Calculated properties

When a surface Ir atom (bonded to 9 Ir, and to Cl of the adsorbate; 0.1 Å above the adsorbate-free surface's top heavy atom; one of 2 alike) beside intact adsorbed MoOCl4 on bare Ir(111) (coverage 0.98 per nm²) is calculated with r2SCAN ΔSCF on r2SCAN+rVV10 geometries (remark: its lab check passed, but had no case like this; partly dissociated, with a bond stretched by over 18%; at best metastable, as a reacted form is lower), the Ir 4f7/2 XPS peak position on a Fermi-referenced binding-energy scale calibrated with one measured line is 60.61 eV, the XPS chemical shift of Ir 4f7/2 from the substrate component is -0.19 eV, the initial-state part of BE(Ir 4f7/2) − BE(substrate Ir 4f7/2) is -0.25 eV and the final-state contribution to the Ir 4f7/2 core-level shift relative to the substrate peak is 0.06 eV.